First-principles data

thallium silver manganese chloride (Tl2AgMnCl6) in I4/m | r²SCAN+U+rVV10 | D(E_F) 0.12 per eV per atom